When a Ga atom (bonded to 4 O at 1.79 to 1.89 Å) in glassy Ga<sub>2</sub>O<sub>3</sub> (pristine structure from quench run 2) is calculated with r2SCAN with semicore states (remark: such values missed their lab check; a learned potential made the glass; the sign means little, as η is near 1), the C_Q (e²qQ/h) of ⁷¹Ga is -14.9 MHz.
When Ru/Cu(100) (single adatom, 3% biaxial tensile strain) is calculated with transition-state theory on PBEsol with r2SCAN+rVV10's prefactor (remark: not checked against measurements; the adatom is metastable, as it's lower once it enters or rearranges the surface), the k<sub>hop</sub> per path along the easiest direction (T = 25 °C) is 4.8e-05 s⁻¹, the k<sub>hop</sub> per path along the easiest direction (T = 100 °C) is 0.12 s⁻¹, the k<sub>hop</sub> per path along the easiest direction (T = 250 °C) is 880 s⁻¹ and the k<sub>hop</sub> per path along the easiest direction (T = 400 °C) is 120000 s⁻¹.
We ran HSE06 (relaxed in HSE06) on H interstitial in amorphous In-Ga-Zn-O (In:Ga:Zn = 2:1:1) (171-atom cell, configuration 3) (remark: a learned potential made the glass; not checked against measurements; the RPA puts such levels lower in energy) and found that its thermodynamic transition level (+1/-1) below E<sub>C</sub> (most favorable site per charge state, only hydride configurations at q = -1) is -1.02 eV and its energy separation E<sub>C</sub> − E<sub>T</sub> for the +1/-1 transition between the lowest-energy sites of the two charge states is -0.82 eV.
We ran CCSD(T)//ωB97X-D3(BJ) on the gas-phase ion-pair formation e⁻ + BH(OEt) → BH⁻ + OEt⁺ (rearranged) + e⁻ (remark: not checked against measurements) and found that its E<sub>th</sub> (thermochemical, 0 K) is 11.21 eV.
We ran hybrid DFT (HSE06) on a Si dangling bond (backed by three Si, a model of the Pb1 centre) with P in place of the Si near the interface of Si4O5N2 on Si(001) (1.1 Å into the Si from interface 2) (remark: one site in one model; shallow levels aren't counted) and found that its charge state stable for all Fermi levels in the Si band gap is 0.00 e.
When an O<sub>2</sub> molecule at an interstitial site in amorphous InGaZnO with an In:Ga:Zn ratio of 4:1:1 (adjacent to a void, where the charge 0 state is a triplet O<sub>2</sub> molecule with no metal bound to either O, Fermi energy at the conduction band edge, relative to gaseous O<sub>2</sub>) is calculated with HSE06 (relaxed in HSE06) (remark: a learned potential made the glass; not checked against measurements, and a related check on crystals missed; without dispersion; one site in one model), the formation energy of the defect in the 0 charge state is 1.17 eV, the formation energy of the defect in the -1 charge state is 0.73 eV and the formation energy of the defect in the -2 charge state is 0.04 eV.
We ran ωB97M-V//ωB97X-D3(BJ) on gaseous RhI4 (name: rhodium tetraiodide) (remark: spin-contaminated) and found that its I 5p character of the orbital vacated on vertical ionization is 67 %, its Rh 4d character of the orbital vacated on vertical ionization is 32 % and its rms radius of the hole orbital for vertical ionization is 2.4 angstrom.
When Ni-terminated δ-Ni2Si(100) with a flat, clean surface (cut with its top layer 0.63 Å above the next (Ni) layer, termination variant 1, primitive surface cell) is calculated with LAK + Boltzmann transport (remark: the same calculation in r2SCAN missed its lab check on pure metals), the surface diffuseness 1 − p (0 = fully specular) is 0.515, the thickness-normalized surface resistivity contribution, Δρ·t per surface, thick film, current-direction average is 11.35 μΩ cm nm, the surface-scattering contribution to the resistivity–thickness product per surface, thick-film limit, current along [010] is 10.74 μΩ cm nm, the surface-scattering contribution to the resistivity–thickness product per surface, thick-film limit, current along [001] is 12.00 μΩ cm nm, the diffuse scattering fraction 1 - p before relaxation (0 for specular scattering) is 0.498 and the (ρ − ρ<sub>bulk</sub>)·d per surface of a thick film in the fully diffuse limit is 22.04 μΩ cm nm.
When gaseous HfCl4(C2H4) (name: tetrachloro(ethylene)hafnium) is calculated with ωB97M-V//ωB97X-D3(BJ), the carbon 2p content of the orbital containing the added electron in the relaxed negative ion is 59 %, the hafnium 5d content of the orbital containing the added electron in the relaxed negative ion is 22 %, the chlorine 3p content of the orbital containing the added electron in the relaxed negative ion is 10 %, the proportion of the added electron's orbital lying outside the occupied shells of the free atoms at the optimized anion geometry is 5 % and the r<sub>rms</sub> of the extra electron's orbital in the relaxed anion is 1.9 angstrom.
We ran DFT (LDA) on P42/nmc-phase ZrO<sub>2</sub> whose cation sites are 9.38% Ca and whose O sites are 4.69% vacant, the vacancies compensating the dopant (zero stress, one Zr<sub>29</sub>Ca<sub>3</sub>O<sub>61</sub> special quasirandom structure (SQS)) (remark: not checked against measurements) and found that its calculated band-gap energy (counting any defect levels) is 3.90 eV.
We ran RPBE on the (11-27) twin boundary of WC-structured TaN (remark: not checked against measurements) and found that its grain-boundary energy, γ<sub>GB</sub> is 2.438 J/m².
When an O atom (in CO; bonded to C) of reacted Cr(CO)6 (split into C5CrO5 (on Al and Ru) and CO (on Al and Ru)) on clean RuAl(110) surface (surface coverage 1.00 nm⁻²) is calculated with r2SCAN ΔSCF on r2SCAN+rVV10 geometries (remark: its lab check passed, but had no case like this; other products may be lower), the O 1s XPS peak position on a Fermi-referenced binding-energy scale calibrated with one measured line is 530.72 eV.
We ran r2SCAN+rVV10 on Ti(OMe)4 adsorbed on α-quartz SiO2(0001) with 9.7 geminal silanols per nm² (non-dissociative adsorption, θ = 0.70 nm⁻²) and found that its deformation energy of the substrate is 0.33 eV, its E<sub>def</sub>(adsorbate) is 0.34 eV, its adsorbate-surface interaction energy relative to the deformed fragments is -1.72 eV and its non-local dispersion part of the adsorption energy is -0.48 eV.
We ran ωB97M-V//ωB97X-D3(BJ) on the gas-phase DEA reaction e⁻ + MgO → Mg + O⁻ (remark: not checked against measurements; spin-contaminated) and found that its E<sub>th</sub> (thermochemical, 0 K) is 0.63 eV.
We ran transition-state theory on r2SCAN+rVV10 on tricarbonyl(1,3-cyclohexadiene)ruthenium adsorbed on a full inhibitor layer of pyridine (bound by pyridine → C5H4N* + ½ H2; 4.5 per nm²) on bare TiN(100) (1.78 nm² cell) (remark: not checked against measurements; its electronic state is in doubt; with estimated vibrations) and found that its base-10 logarithm of the rate constant for desorption of the intact molecule in s⁻¹ at 150 °C is 12.9.
We ran harmonic transition-state theory on RPBE//rev-vdW-DF2 on the reaction Ru(PhEt)(chd)* + O* → Ru(cyclo[C(CHCH3)CHCHCHCHCH])(chd)* + OH* on Ru(0001) (PhEt: ethylbenzene, chd: 1,3-cyclohexadiene) and found that its log₁₀(k<sub>1</sub>/s⁻¹), forward step, per site with θ = 1 for each adsorbed reactant, T = 200 °C is -1.9, its log₁₀(k<sub>1</sub>/s⁻¹), forward step, per site with θ = 1 for each adsorbed reactant, T = 300 °C is 0.7, its log₁₀(k<sub>1</sub>/s⁻¹), forward step, per site with θ = 1 for each adsorbed reactant, T = 400 °C is 2.6 and its log10(k<sub>rev</sub>/s⁻¹) at 300 °C, per site at unit coverages is -5.8.
When a Si vacancy defect (Vac<sub>Si</sub>) in 4H-SiC (4H polytype, charge -2, spin 1, on the quasi-cubic site of Si, about Cs symmetry, nucleus: Si with 4 C at 1.82 to 1.90 Å, 4.89 Å from the atom with the most spin, mean of 2 alike) is calculated with hybrid DFT (HSE06) (remark: not fully relaxed; the isotropic part lacks core polarization), the smallest-magnitude principal value of the ²⁹Si hyperfine tensor is 10.6 MHz, the ²⁹Si principal hyperfine coupling constant (intermediate in magnitude) is 11.2 MHz and the ²⁹Si HF tensor principal value A<sub>ii</sub> (largest in magnitude) is 11.7 MHz.
We ran scalar-relativistic PBE0 on an isolated pair of neutral As and Cd atoms (lowest electronic state found, head-on collision, by centre-of-mass energy) (remark: not checked against measurements) and found that its apsis of the collision at 1000 eV is 0.644 angstrom and its apsis of the collision at 3000 eV is 0.4621 angstrom.
We ran a collision-limit estimate on PBE0-D3(BJ) with Lindemann falloff on the gas-phase reaction CH3CHNH → CH3CHN + H (remark: not checked against measurements) and found that its log10(k<sub>max</sub> / s⁻¹) at 300 °C in 100 Pa N<sub>2</sub>, with k<sub>max</sub> an upper bound on the rate constant is -16.3.
We ran LAK on r2SCAN geometries on an O atom (bonded to 1 In and 2 Ga at 1.81 to 2.19 Å) in non-crystalline In-Ga oxide of metal composition In:Ga = 2:1 (pristine structure from quench run 1) (remark: such values missed their lab check; a learned potential made the glass; the sign means little, as η is near 1) and found that its ¹⁷O NMR quadrupolar coupling parameter C_Q is -3.65 MHz.
When wurtzite Zn0.67Mg0.33O with Al on 12.5% of the cation sites and compensating vacancies on 6.25% of the cation sites (stress-free, one quasi-random Zn23Mg16Al6O48 cell) is calculated with DFT (LDA) (remark: not checked against measurements), the a lattice parameter is 3.193 angstrom and the c-axis length is 5.045 angstrom.
We ran DD-PBE0 on HSE06 geometries on a Ga vacancy defect (Vac<sub>Ga</sub>) in GaN (charge 0, spin 3/2, about C3v symmetry, nucleus: Ga with 4 N at 1.92 to 1.95 Å, 1.92 Å from the atom with the most spin, mean of 3 alike) (remark: the isotropic part lacks core polarization) and found that its gallium-69 contact hyperfine constant is -28.3 MHz and its ⁶⁹Ga anisotropic hyperfine parameter b (A∥ = a + 2b) is 1.01 MHz.
We ran ωB97M-V//ωB97X-D3(BJ) on the gas-phase ion-pair formation e⁻ + MoCpMe(CO) → MoCpMe⁻ + CO⁺ + e⁻ (remark: not checked against measurements; a ground state's spin is unsure) and found that its E<sub>th</sub> (thermochemical, 0 K) is 15.17 eV.
When wurtzite Al<sub>0.75</sub>Sc<sub>0.25</sub>N:Zn (18.8% of cation sites) with compensating N vacancies (6.25% of N sites) (σ = 0, monodomain, single SQS configuration, Al<sub>27</sub>Sc<sub>12</sub>Zn<sub>9</sub>N<sub>45</sub>) is calculated with r2SCAN+rVV10 (remark: not checked against measurements), the stiffness matrix element C11 is 259 GPa, the stiffness matrix element C12 is 129 GPa, the stiffness matrix element C13 is 111 GPa, the stiffness matrix element C33 is 184 GPa and the stiffness matrix element C44 is 80 GPa.
We ran optB86b-vdW on a 6-layer stack of BN in Ab Bc Ca Ab Bc Ca stacking (sites labeled bottom to top, uppercase for anions and lowercase for cations) (remark: not checked against measurements) and found that its average electrostatic potential at the atoms of layer 2 relative to those of layer 1 (layers numbered from the bottom) is 163.2 mV, its average electrostatic potential at the atoms of layer 3 relative to those of layer 2 (layers numbered from the bottom) is 147.4 mV, its average electrostatic potential at the atoms of layer 4 relative to those of layer 3 (layers numbered from the bottom) is 146.3 mV, its average electrostatic potential at the atoms of layer 5 relative to those of layer 4 (layers numbered from the bottom) is 144.9 mV and its average electrostatic potential at the atoms of layer 6 relative to those of layer 5 (layers numbered from the bottom) is 117.8 mV.
We ran optB88-vdW//rev-vdW-DF2 on CCHCHO* + O* -> CCHCO* + OH* on Ir (111) (remark: not checked against measurements) and found that its ΔE of reaction with adsorbates at infinite separation is 0.22 eV.
When fluorine incorporated in place of oxygen in a low-density amorphous InGaZnO<sub>4</sub> network (mass density 5.53 g/cm³) (O site originally coordinated by Ga (1.86 Å), Zn (1.96 Å) and In (2.11 Å), E<sub>F</sub> at the CBM, referenced to ½F<sub>2</sub> and ½O<sub>2</sub>) is calculated with HISS (remark: a learned potential made the glass; not checked against measurements; one site in one model), the formation energy of the defect in the +1 charge state is -0.44 eV.
When gaseous PH (name: phosphorus monohydride) is calculated with PBE0-D3(BJ)//ωB97X-D3(BJ) (remark: not checked against measurements), the vertical ionization energy is 10.25 eV, the first adiabatic ionization energy is 10.25 eV, the vertical electron affinity (VEA) is 0.95 eV, the AEA is 0.96 eV and the negative-ion vertical detachment energy is 0.95 eV.
When the gas-phase dissociative ionization e⁻ + TiCpH → TiCp⁺ + H + 2 e⁻ is calculated with r2SCAN-D4//ωB97X-D3(BJ) (remark: not checked against measurements), the E<sub>th</sub> (thermochemical, 0 K) is 8.61 eV.
When CsCl-type MgRh is calculated with DFT (r2SCAN), the unit-cell parameter a is 3.0904 angstrom. As measured, it has a = 3.099 Å (CsCl type, 298 K).
When W-segregated Mo(110)/TiN(001) coincidence interface (areal solute density 1/0.84 nm⁻², commensurate 12:10 surface cells, θ = 26.2°, ε(TiN) = -1.9%, -4.1%) is calculated with DFT-PBEsol (remark: the same calculation in r2SCAN missed its lab check; an idealized interface, with no sites tried inside the TiN; the fracture surfaces are metastable), the solute-induced change in the work of separation per solute atom in the Rice-Wang model, solute on the Mo side after fracture (negative = embrittling) is -0.01 eV.
When CH3N(CH3)CH2CH2NCH2 adsorbed on Ni/Si-terminated NiSi(111) is calculated with rev-vdW-DF2, the smallest bond length between C of the adsorbate and Si of the surface is 1.94 angstrom, the smallest bond length between N of the adsorbate and Si of the surface is 1.76 angstrom, the r<sub>max</sub>(C–N), adsorbate-internal bonds is 1.51 angstrom and the carbon–carbon bond length in the adsorbate is 1.54 angstrom.